Task: estimate the r2SCAN shifted to the HSE06 gap result for rhombohedral Br1 Cl1 N2 Sr4 (space group R-3m).
Answer: refractive index at long wavelengths 2.07, electronic permittivity 4.30, refractive index at 589 nm 2.18, birefringence at long wavelengths 0.015, birefringence at 589 nm 0.014 and Abbe number 12

Q: What does r2SCAN meta-GGA give for hexagonal Ca5 Mn1 Pb3 (space group P6₃/mcm)?
A: The states at the Fermi level per eV per atom of its element (Ca 3d) is 0.23, the states at the Fermi level per eV per atom of its element (Mn 3d) is 0.14, the states at the Fermi level per eV per atom of its element (Pb 6s) is 0.005 and the states at the Fermi level per eV per atom of its element (Pb 6p) is 0.39.